Simulation summary

crystal; system; method; remark; adsorption energy of the intact molecule, negative when bound [eV]
methylated amorphous SiO2 (a model of SiOCH), with 2.8 Si-CH3 and 1.4 OH per nm²; "H2 adsorbed on a full inhibitor layer of hexafluoroacetylacetone (enol) (bound by Hhfac + OH* → C5HO2F6* + H2O; 0.7 per nm²), 1.45 nm² cell"; optB88-vdW//r²SCAN+rVV10; "r2SCAN+rVV10 missed its lab check on layers' densities and losses; one patch of a glass that a learned potential made; the slab may have a lower form"; -0.08
Ru (0001), bare; "bis(ethylcyclopentadienyl)ruthenium adsorbed on a full inhibitor layer of N,N-dimethylaniline (bound by PhNMe2 → C8H10N* + ½ H2; 1.9 per nm²), 1.57 nm² surface unit cell"; r²SCAN+rVV10; not checked against measurements; -0.89